With PBEsol, we obtain for the (110) surface of VPdNi in Imm2 (8.6 Å film) (remark: doubtful: it includes the strain energy of another functional's geometry) a surface energy of 2.49 J/m2. When Ag (Fm-3m) is measured, the mean surface energy is 1.1 J/m². With r2SCAN, we obtain for an Ag(001) slab (film 8.2 angstroms in thickness) a surface energy of 0.99 J/m2.